Simulation summary

Compound & System & Method & Remark & Result \\
\hline
Si-N cleavage reaction in the SiN_x wet etch by aqueous HF (model cluster SiF3-NHSiH3) & microsolvated by 4 extra waters, 1 mol/L etchant, associative route & ωB97M-V/C-PCM//B3LYP-D4 & this method missed its lab check; the change with temperature is unreliable; ωB97M-V's Si-N barriers are far below those from measured etch rates & log10 of the Eyring rate per bond in s⁻¹ (80 °C, 1 mol/L of etchant) 5.2 \\
zinc blende AlN co-doped with 16.7% In and 16.7% Gd on the cation sites & cell and ions relaxed to zero stress, single Al32In8Gd8N48 SQS cell & r2SCAN+rVV10 & - & effective coordination number of N 3.5; mean bond length of N 1.957 Å \\
hydroxylated (0001) surface of α-Al2O3 with a bridging OH coverage of 15.3 per nm² & ordered monolayer of the silanetriol C11H24O3Si (O-H* + R-Si(OH)3 → O-Si(OH)2R* + H2O, R = undec-10-enyl), coverage 5.11 molecules nm⁻², 1 per surface cell & rev-vdW-DF2 & this kind of calculation missed its lab check; the silanes aren't cross-linked & monolayer thickness (from the uncoated surface's top atom to the molecules', not counting H) 15.6 Å \\
SiO2/4H-SiC stack with (0001) and (000-1) interfaces & Si atom (bonded to 3 O at 1.64 Å and 1 Si at 2.41 Å; 1.4 Å from the defect's centre; 2.6 Å into the amorphous SiO2 from the interface at the Si face (0001) of 4H-SiC) at an O vacancy (charge +2; 2.7 Å into the amorphous SiO2 from the interface at the Si face (0001) of 4H-SiC) in a stack & PBEsol ΔSCF on HSE06 geometries & atoms' shifts narrowly missed their lab check; one small model of the interface; the frozen core made Si's shifts 12% too large in test molecules; includes this model's interface dipole & final-state (screening) part of the Si 2p shift (relative to the mean line inside the 4H-SiC without the defect) 0.96 eV \\
In2O3 in the amorphous state & O atom (bonded to 4 In; 2.71 Å from the defect) at an O vacancy (charge +2; the missing O was bonded to 4 In; nearest metals In at 2.2 Å, In at 2.6 Å, In at 2.7 Å, In at 2.8 Å and In at 3.6 Å) & HSE06 on r2SCAN geometries & such values missed their lab check; a learned potential made the glass; includes a lasting rearrangement of the glass & quadrupole coupling C_Q of ¹⁷O 2.88 MHz \\
gaseous Ni(MeCp)(allyl) & name: (allyl)(methylcyclopentadienyl)nickel & G0W0@ωB97X-D3(BJ)//ωB97X-D3(BJ) & not checked against measurements & binding energy of occupied level 25 (counted from the highest, with levels of like energy grouped) 26.8 eV \\
substitutional tin (Sn_Ga) with additional hydrogen near the a-HfO2/a-InGaZnO4 heterointerface & 1.2 angstroms inside the InGaZnO4 (amorphous) from interface 1 & TASK & one site in one model; one charge is only metastable; the glass itself may hold the carrier; includes a wider rearrangement of the stack; an unsure charge correction; the same calculation in HSE06 missed its lab check & transition level above valence band of amorphous InGaZnO4 (+2/0) 2.69 eV \\
amorphous oxide with a metal composition of In:Ga:Zn = 2:3:1 & O atom (neighbours Ga at 1.85 Å (which has 4 O), Ga at 1.95 Å (5 O), Ga at 1.96 Å (4 O)), defect-free, melt-quenched sample 3, broadened by 1 eV, energy scale aligned to the experimental peak of ZnO & r2SCAN with half a core hole & not checked against measurements; a learned potential made the glass & peak cross-section of the O K-edge absorption (1st of 4 peaks) 1.14 Mb; peak cross-section of the O K-edge absorption (2nd of 4 peaks) 0.97 Mb; peak cross-section of the O K-edge absorption (3rd of 4 peaks) 0.94 Mb; peak cross-section of the O K-edge absorption (4th of 4 peaks) 0.45 Mb \\